{"compound": "indium zinc oxide (amorphous, 1 In per 1 Zn)", "system": "Zn atom (bonded to 4 O at 1.92 to 2.11 Å), pristine, quenched model 7", "method": "HSE06 on r2SCAN geometries", "remark": "such values missed their lab check; a learned potential made the glass", "⁶⁷Zn quadrupole coupling constant (C_Q) [MHz]": 25.2}
{"compound": "gallium zinc oxide (amorphous, 1 Ga per 5 Zn)", "system": "Zn atom (neighbours O at 1.94 and 2.13 Å; H at 1.70 Å; nearest metal Zn at 2.43 Å; 1.61 Å from the defect) at an O vacancy with one H 2.4 Å away (charge -1; as H on metal; the missing O was bonded to 4 Zn; the metals nearest to the vacant site are Zn at 1.6 Å, Zn at 1.6 Å, Zn at 1.8 Å, Zn at 2.3 Å and Zn at 3.2 Å)", "method": "LAK on r2SCAN geometries", "remark": "such values missed their lab check; a learned potential made the glass; the structure isn't a minimum in HSE06; it may ionize in a larger cell; metals trap two of the electrons, and in HSE06 such forms are almost never as stable as charge +1", "⁶⁷Zn quadrupole coupling constant (C_Q) [MHz]": 16.3, "quadrupolar asymmetry parameter η_Q": 0.63}
{"compound": "gallium zinc oxide (amorphous, 2 Ga per 1 Zn)", "system": "Zn atom (bonded to 4 O; 2.52 Å from the defect) at interstitial H (charge -1; as a hydroxyl; nearest metals Ga at 2.5 Å, Zn at 2.5 Å, Zn at 2.5 Å, Zn at 2.6 Å and Ga at 2.7 Å)", "method": "HSE06 on r2SCAN geometries", "remark": "such values missed their lab check; a learned potential made the glass; metals trap two of the electrons; includes a lasting rearrangement of the glass", "⁶⁷Zn quadrupole coupling constant (C_Q) [MHz]": 22.6}
{"compound": "indium zinc oxide (amorphous, 1 In per 5 Zn)", "system": "Zn atom (bonded to 4 O; 2.10 Å from the defect) at an O vacancy holding one H (charge +1; as H on metal; the missing O was bonded to 4 Zn; nearest metals Zn at 1.9 Å, Zn at 2.0 Å, Zn at 2.1 Å, Zn at 2.1 Å and Zn at 3.5 Å)", "method": "HSE06 on r2SCAN geometries", "remark": "such values missed their lab check; a learned potential made the glass", "⁶⁷Zn quadrupole coupling constant (C_Q) [MHz]": 19.9}
{"compound": "melt-quenched amorphous InGaZnO4 (quench rate 3 K/ps)", "system": "Zn atom (bonded to 4 O; to 5 O without the defect; 3.60 Å from the defect) at an O vacancy (charge 0; the missing O was bonded to 2 In and 2 Zn; nearest metals In at 1.9 Å, In at 1.9 Å, Zn at 2.2 Å, Zn at 2.3 Å and Ga at 3.4 Å)", "method": "LAK on r2SCAN geometries", "remark": "such values missed their lab check; a learned potential made the glass", "⁶⁷Zn quadrupole coupling constant (C_Q) [MHz]": 29.3}
{"compound": "In-Ga-Zn oxide (amorphous, 2:1:3 metal atomic ratio)", "system": "Zn atom (bonded to 4 O; 2.78 Å from the defect) at an O vacancy holding two H (charge +2; as one H on metal and a hydroxyl; the missing O was bonded to 3 In and 1 Zn; nearest metals In at 2.1 Å, In at 2.1 Å, Zn at 2.5 Å, In at 2.6 Å and Zn at 3.2 Å)", "method": "r2SCAN", "remark": "such values missed their lab check; a learned potential made the glass", "⁶⁷Zn quadrupole coupling constant (C_Q) [MHz]": -20.8, "quadrupolar asymmetry parameter η_Q": 0.89}
{"compound": "indium zinc oxide (amorphous, 1 In per 2 Zn)", "system": "Zn atom (bonded to 5 O at 2.04 to 2.35 Å), pristine, quenched model 5", "method": "HSE06 on r2SCAN geometries", "remark": "such values missed their lab check; a learned potential made the glass", "⁶⁷Zn quadrupole coupling constant (C_Q) [MHz]": -16.5}
{"compound": "amorphous In-Ga-Zn oxide (In:Ga:Zn = 1:3:6)", "system": "Zn atom (bonded to 4 O; 2.34 Å from the defect) at an O vacancy holding one H (charge -1; as H on metal; the missing O was bonded to 1 In, 1 Ga and 2 Zn; nearest metals Zn at 1.5 Å, Ga at 1.7 Å, Zn at 2.0 Å, In at 2.6 Å and Ga at 3.5 Å)", "method": "HSE06 on r2SCAN geometries", "remark": "such values missed their lab check; a learned potential made the glass; metals trap two of the electrons, and in HSE06 such forms are almost never as stable as charge +1", "⁶⁷Zn quadrupole coupling constant (C_Q) [MHz]": -22.9}
{"compound": "gallium zinc oxide (amorphous, 1 Ga per 1 Zn)", "system": "Zn atom (bonded to 3 O; 2.37 Å from the defect) at interstitial H (charge -1; as a hydroxyl; nearest metals Zn at 2.4 Å, Zn at 2.5 Å, Ga at 2.6 Å, Zn at 2.7 Å and Ga at 2.9 Å)", "method": "LAK on r2SCAN geometries", "remark": "such values missed their lab check; a learned potential made the glass; metals trap two of the electrons", "⁶⁷Zn quadrupole coupling constant (C_Q) [MHz]": 47.8}
{"compound": "amorphous In-Zn oxide (In:Zn = 1:3)", "system": "Zn atom (neighbours O at 1.85, 1.90 and 1.94 Å; nearest metal Zn at 2.73 Å; 2.59 Å from the defect) at an O vacancy (charge +2; the missing O was bonded to 1 In and 3 Zn; nearest metals Zn at 2.3 Å, In at 2.3 Å, Zn at 2.6 Å, Zn at 2.7 Å and Zn at 2.7 Å)", "method": "LAK on r2SCAN geometries", "remark": "such values missed their lab check; a learned potential made the glass", "⁶⁷Zn quadrupole coupling constant (C_Q) [MHz]": 51.9, "quadrupolar asymmetry parameter η_Q": 0.49}
{"compound": "amorphous In-Ga-Zn oxide (In:Ga:Zn = 1:1:4)", "system": "Zn atom (bonded to 4 O; to 5 O without the defect; 2.44 Å from the defect) at an O vacancy with one H 3.6 Å away (charge -1; as H on metal; the missing O was bonded to 2 In and 2 Zn; the metals nearest to the vacant site are In at 1.8 Å, In at 2.1 Å, Zn at 2.3 Å, Zn at 2.4 Å and In at 3.5 Å)", "method": "HSE06 on r2SCAN geometries", "remark": "such values missed their lab check; a learned potential made the glass; it may ionize in a larger cell; metals trap two of the electrons, and in HSE06 such forms are almost never as stable as charge +1", "⁶⁷Zn quadrupole coupling constant (C_Q) [MHz]": 37.6}
{"compound": "amorphous Ga-Zn oxide (Ga:Zn = 1:2)", "system": "Zn atom (bonded to 4 O; to 5 O without the defect; 2.64 Å from the defect) at interstitial H (charge -1; as a hydroxyl; nearest metals Zn at 2.5 Å, Ga at 2.5 Å, Zn at 2.6 Å, Zn at 2.7 Å and Zn at 3.0 Å)", "method": "LAK on r2SCAN geometries", "remark": "such values missed their lab check; a learned potential made the glass; metals trap two of the electrons, and in HSE06 such forms are almost never as stable as charge +1; includes a lasting rearrangement of the glass", "⁶⁷Zn quadrupole coupling constant (C_Q) [MHz]": 39.0}
{"compound": "indium zinc oxide (amorphous, 2 In per 1 Zn)", "system": "Zn atom (bonded to 4 O; 3.17 Å from the defect) at an O vacancy holding two H (charge +2; as one H on metal and a hydroxyl; the missing O was bonded to 4 In; nearest metals In at 2.1 Å, In at 2.3 Å, In at 2.3 Å, In at 2.7 Å and Zn at 3.7 Å)", "method": "r2SCAN", "remark": "such values missed their lab check; a learned potential made the glass", "⁶⁷Zn quadrupole coupling constant (C_Q) [MHz]": 27.4, "quadrupolar asymmetry parameter η_Q": 0.76}
{"compound": "In-Ga-Zn oxide (amorphous, 2:1:2 metal atomic ratio)", "system": "Zn atom (bonded to 4 O at 1.93 to 2.04 Å), pristine, quenched model 6", "method": "HSE06 on r2SCAN geometries", "remark": "such values missed their lab check; a learned potential made the glass", "⁶⁷Zn quadrupole coupling constant (C_Q) [MHz]": 21.5}
{"compound": "amorphous In-Ga-Zn oxide (In:Ga:Zn = 5:1:3)", "system": "Zn atom (neighbours O at 1.87, 1.87 and 1.98 Å; nearest metal In at 3.12 Å; 2.34 Å from the defect) at an O vacancy (charge +2; the missing O was bonded to 1 In and 3 Zn; nearest metals Zn at 2.2 Å, In at 2.2 Å, Zn at 2.3 Å, Zn at 2.3 Å and In at 2.8 Å)", "method": "HSE06 on r2SCAN geometries", "remark": "such values missed their lab check; a learned potential made the glass", "⁶⁷Zn quadrupole coupling constant (C_Q) [MHz]": 49.8, "quadrupolar asymmetry parameter η_Q": 0.61}